DFT results

Q: What does HSE06 give for a Ge–vacancy defect pair (Ge_Si–V_Si) in β-Si3N4 (charge -1, spin 1/2, about C1 symmetry, nucleus: N with 2 Si at 1.63 Å, 3.17 Å from the atom with the most spin)?
A: The isotropic ¹⁴N hyperfine coupling a is 6.34 MHz, the axial ¹⁴N hyperfine coupling b (A∥ = a + 2b) is 1.38 MHz, the quadrupole coupling eQVzz/h of ¹⁴N is 0.88 MHz, the field-gradient asymmetry η is 0.60, the net spin on the atom (in its Voronoi cell) is 0.026 electrons and the net s spin on the atom (in its PAW sphere) is 0.002 electrons.

Q: What does DD-PBE0 on HSE06 geometries give for B substituting for Ga in wurtzite GaN (charge +1, spin 1/2, about C3v symmetry, nucleus: N with 3 Ga at 1.93 Å, with the most spin)?
A: The isotropic ¹⁴N hyperfine coupling a is 28.6 MHz, the axial ¹⁴N hyperfine coupling b (A∥ = a + 2b) is 36.6 MHz, the quadrupole coupling eQVzz/h of ¹⁴N is 4.36 MHz and the net spin on the atom (in its Voronoi cell) is 0.790 electrons.